Relaxed structures from a DFT study of these cases:
- perovskite BaTiO3 with 1 La for Ba and 1 Al for Ti in 8 formula units; one quasi-random cell, stress-free
- perovskite LaAlO3; stress-free

They can include metastable forms, forms that only their symmetry keeps from distorting, and reference structures, such as a clean host or a free molecule. Many lattices were held, and may come from another functional. Learned potentials proposed many of the starting structures, and made any amorphous part.

A crystal, started in the perovskite structure (AlBa7LaTi7O24), loosely relaxed in PBEsol with the lattice free:
{"group": "Cm", "cell": {"a": 11.185, "b": 11.175, "c": 7.926, "beta": 90.04}, "sites": [["Al", "2a", 0.2524, 0, 0.7486], ["Ba", "2a", 0.0049, 0, 0.4971], ["Ba", "2a", 0.0055, 0, 0.9949], ["Ba", "2a", 0.4997, 0, 0.4981], ["Ba", "4b", 0.2524, 0.248, 0.9946], ["Ba", "4b", 0.253, 0.2471, 0.4987], ["La", "2a", 0.4963, 0, 0.9817], ["O", "2a", 0.2418, 0.5, 0.0034], ["O", "2a", 0.2476, 0.5, 0.505], ["O", "2a", 0.2514, 0, 0.4983], ["O", "2a", 0.257, 0, 0.9987], ["O", "4b", 0.1205, 0.3767, 0.247], ["O", "4b", 0.1209, 0.3784, 0.7593], ["O", "4b", 0.1237, 0.1267, 0.2473], ["O", "4b", 0.1258, 0.1261, 0.7502], ["O", "4b", 0.3721, 0.3755, 0.2491], ["O", "4b", 0.3733, 0.3753, 0.7526], ["O", "4b", 0.3764, 0.1225, 0.2445], ["O", "4b", 0.379, 0.1207, 0.7575], ["O", "4b", 0.4997, 0.2439, 0.0022], ["O", "4b", 0.4998, 0.2489, 0.5026], ["Ti", "2a", 0.255, 0.5, 0.7411], ["Ti", "2a", 0.2564, 0.5, 0.2396], ["Ti", "2a", 0.2568, 0, 0.2481], ["Ti", "4b", 0.0043, 0.2506, 0.742], ["Ti", "4b", 0.0069, 0.2522, 0.241]]}

A crystal, started in the perovskite structure (AlBa7LaTi7O24), relaxed in PBEsol with the lattice free:
{"group": "R3m", "cell": {"a": 11.188, "c": 13.723}, "sites": [["Al", "3a", 0, 0, 0.251], ["Ba", "3a", 0, 0, 0.5008], ["Ba", "9b", 0.0031, 0.5015, 0.0014], ["Ba", "9b", 0.1678, 0.3355, 0.8368], ["La", "3a", 0, 0, 0.015], ["O", "9b", 0.0803, 0.1606, 0.1621], ["O", "9b", 0.0852, 0.1704, 0.6648], ["O", "9b", 0.1633, 0.0816, 0.833], ["O", "9b", 0.1679, 0.0839, 0.3334], ["O", "18c", 0.0814, 0.4134, 0.1658], ["O", "18c", 0.0918, 0.4242, 0.6652], ["Ti", "3a", 0, 0, 0.7598], ["Ti", "9b", 0.1668, 0.3336, 0.5904], ["Ti", "9b", 0.1691, 0.3382, 0.0873]]}

A crystal, started in the perovskite structure (AlBa7LaTi7O24), relaxed in r2SCAN+rVV10 with the lattice free:
{"group": "R3m", "cell": {"a": 11.224, "c": 13.764}, "sites": [["Al", "3a", 0, 0, 0.2508], ["Ba", "3a", 0, 0, 0.5006], ["Ba", "9b", 0.0032, 0.5016, 0.0012], ["Ba", "9b", 0.1679, 0.3358, 0.8367], ["La", "3a", 0, 0, 0.0142], ["O", "9b", 0.0803, 0.1606, 0.1623], ["O", "9b", 0.0854, 0.1708, 0.6648], ["O", "9b", 0.1627, 0.0813, 0.8333], ["O", "9b", 0.1676, 0.0838, 0.3333], ["O", "18c", 0.0818, 0.4135, 0.1656], ["O", "18c", 0.0917, 0.4237, 0.6652], ["Ti", "3a", 0, 0, 0.7602], ["Ti", "9b", 0.1668, 0.3335, 0.5907], ["Ti", "9b", 0.1693, 0.3386, 0.0875]]}

A crystal, started in the perovskite structure (AlBa7LaTi7O24), relaxed in LDA with the lattice free:
{"group": "R3m", "cell": {"a": 11.085, "c": 13.582}, "sites": [["Al", "3a", 0, 0, 0.2506], ["Ba", "3a", 0, 0, 0.5], ["Ba", "9b", 0.003, 0.5015, 0.0008], ["Ba", "9b", 0.1678, 0.3356, 0.836], ["La", "3a", 0, 0, 0.0114], ["O", "9b", 0.0805, 0.161, 0.1626], ["O", "9b", 0.0846, 0.1693, 0.6662], ["O", "9b", 0.1631, 0.0815, 0.835], ["O", "9b", 0.1678, 0.0839, 0.3336], ["O", "18c", 0.0812, 0.4142, 0.1668], ["O", "18c", 0.0912, 0.4241, 0.6662], ["Ti", "3a", 0, 0, 0.7574], ["Ti", "9b", 0.0008, 0.5004, 0.2544], ["Ti", "9b", 0.1679, 0.3359, 0.0855]]}
